BaGdCo3B3F (P4/nmm) | r²SCAN | bulk modulus: 120 GPa